Computed values

Si substituting for Se in stannite Cu2ZnGeSe4 (I-42m) (1 in 16) was studied in DFT-r2SCAN, where its a-axis length equals 5.559 Å, its cell parameter along the c axis equals 11.23 Å and its volume change per atom equals -0.376 %.
Y-site Ta (TaY) in 2H-CuYO2 (dopant: Ta, 12.5%) was studied in DFT-r2SCAN, where its a-axis length equals 3.527 Å, its cell parameter along the c axis equals 11.15 Å, its average of the 6 shortest interatomic distances from the doping site equals 2.080 Å and its volume change per atom equals -1.890 %.